First-principles data

LDA on r2SCAN geometries predicts that slip by 1/2[1-10] on (110) in TiN (space group Fm-3m) (under 3% tensile strain along the plane's normal, counting the work against that constant stress) (remark: not checked against measurements) has a γ_us (normal relaxation only) of 1113 mJ/m².
HSE06 ΔSCF on r2SCAN+rVV10 geometries gives a C atom (in C11H24N3Zr; bonded to 3 H and N; C-N 1.44 Å; one of 2 alike) of reacted ZrCp(NMe2)3 (turned into C11H24N3Zr (with H from the slab, on O)) on a-SiO2 with OH coverage of 4.1 nm⁻² (adsorbed at an areal density of 0.69/nm²) (remark: not checked against measurements; one small patch, and a learned potential made the glass; the surface is metastable, as it has a lower form; other products may be lower) a C 1s core-level shift relative to C bonded to 3 H and N in gas-phase ZrCp(NMe2)3 of -0.56 eV.
CCSD(T)//ωB97X-D3(BJ) predicts that the gas-phase dissociative ionization e⁻ + TaF2Cl3 → TaFCl3 + F⁺ + 2 e⁻ (remark: not checked against measurements) has a thermochemical threshold at 0 K of 22.92 eV.
transition-state theory on ωB97M-V//r2SCAN+rVV10 gives the reaction O-H* + Hf(NMe2)4 → O-Hf(NMe2)3* + HNMe2 (Hf(NMe2)4 = tetrakis(dimethylamido)hafnium) at a full inhibitor layer of aniline (bound by aniline + OH* → C6H6N* + H2O; 4.5 per nm²) on amorphous Al2O3 with 7.2×10¹⁴ OH/cm² (A = 1.11 nm², P = 10 Pa) (remark: not checked against measurements; from a constrained structure, not a true saddle; one patch of a glass that a learned potential made; the slab has a lower form; with estimated vibrations) a log10(k/s⁻¹) from the adsorbed state at 250 °C of -84.4.
rev-vdW-DF2 predicts that the reaction CCO* → C2* + O* on Mo(110) precovered with 10.7 O per nm² (1.12 nm² cell) (remark: the layer has a lower arrangement that the search missed; the barrier may be too high, as the path starts above the reactants' lowest state; the layer rearranges into a higher form than its reference, and a lower one may exist) has a r(C···O) of the scissile bond in the transition structure of 1.60 Å, a TS imaginary mode frequency with a frozen slab (absolute value) of 470 1/cm, a total net Bader charge of the adsorbed species in the TS geometry of -1.70 e and a ZPE(TS) − ZPE(reactant state) of -0.07 eV.
RPBE on rescaled rev-vdW-DF2 geometries predicts that F_Si in CoSi2(111) (Si-terminated, top-plane site) (remark: the same calculation in rev-vdW-DF2 missed its lab check on pure metals; the thin clean slab is slightly more stable with its upper planes slid) has a F-for-Si substitutional energy with μ(F) = E(HF, gas) − ½E(H2, gas) and μ(Si) = E(solid Si) per atom of 1.43 eV and a segregation energy relative to the equivalent site 6.1 Å below the surface (negative if this site is favored) of -1.64 eV.
scalar-relativistic MP2 gives an isolated neutral Co–Cs atom pair (lowest state identified, spin-unrestricted SCF) (remark: less sure, as one determinant describes the pair poorly; unlike r2SCAN's) a number of excess majority-spin electrons at a distance of 1.8 Å of 0.00.
RPBE + Boltzmann transport with electron-phonon scattering gives LiIrIn2 (space group Fm-3m) (remark: the same calculation in r2SCAN missed its lab check) a phonon-limited electrical resistivity at 295 K of 10.7 micro-ohm cm and an electron mean free path at 295 K, ρλ/ρ_ph of 9.43 nm.